Simulation summary

Crystal & Symmetry & Functional & Maximum site-projected spin moment [μB] \\
\hline
HfTi$_{2}$VO$_{8}$ & P2 & DFT (LDA) & 0.806 \\